HSE gives a neutral Ga-on-Al antisite (site 2 of 2) in GaAl2B3N6 (Pm) (24-atom cell, from the pure elements) a formation energy of 1.97 eV.
r²SCAN+D3(BJ) gives a neutral Y interstitial in Y4CNSe2 (P2/m) (32-atom cell, from the pure elements) (remark: doubtful: it includes the strain energy of another functional's geometry) a formation energy of 5.88 eV.
r²SCAN+SOC gives a neutral carbon antisite on the nitrogen site (CN) in Y6C2N (C2/m, monoclinic) (36-atom host supercell, chemical potentials taken from the elemental phases) (remark: doubtful: it includes the strain energy of another functional's geometry) a formation energy of 2.39 eV.
PET-MAD-S 1.6 (machine-learned potential) gives a neutral zinc self-interstitial (Zn_i) in ZnLaSi (P63/mmc, hexagonal) (24-atom host supercell, chemical potentials taken from the elemental phases) a formation energy of 1.37 eV.